gaseous Bi(OH)3, name: trihydroxobismuth by ωB97M-V without VV10//ωB97X-D3(BJ) → dipole moment 1.08 D
gaseous Rh(CH2CHCH2)2(CH3) by ωB97X-D3(BJ) → dipole moment 0.27 D